Computed values

| Crystal | Space group | System | Theory | Remark | Result |
|---|---|---|---|---|---|
| BiHfMg | - | (100)-oriented slab, film thickness ca. 11 Å, Miller indices {110} in the underlying tetragonal lattice, Hg substitution at the outermost Mg positions | optPBE-vdW | - | near-Fermi-level density of states (DOS, window half-width ≈ 0.2 eV) 0.402 states/eV per atom |
| YPtPdIn | F-43m | - | r2SCAN+SOC | - | near-Fermi-level density of states (DOS, window half-width ≈ 0.4 eV) 0.466 states/eV per atom |
| Al4Ga2AuLa | No. 123 | substitutional mercury on the gallium site, 1 out of 8 | MS0 | doubtful: it includes the strain energy of another functional's geometry | substitutional energy -0.2 eV |
| IrMnCrSi | No. 216 | - | PBEsol | doubtful | mean atomic volume 12 Å^3/atom |
| ordered TaTe2.5Se1.5 | No. 6 | - | r2SCAN | - | mean atomic volume 28 Å^3/atom |
| MoTaS2Te2 | No. 6 | - | OFR2 | - | near-Fermi-level density of states (DOS, window half-width ≈ 0.4 eV) 0.574 states/eV per atom |
| GaIn2Mg6(10-10) surface | No. 189 | slab thickness = 13.9 Å | r2SCAN | doubtful: the k-mesh, or the interpolation on it, may be too coarse | near-Fermi-level density of states (DOS, window half-width ≈ 0.2 eV) 0.269 states/eV per atom |
| FrAsH(010) surface | No. 12 | slab thickness = 11.5 Å | r2SCAN+SOC | doubtful: it includes the strain energy of another functional's geometry | surface energy σ 0.3 J/m^2 |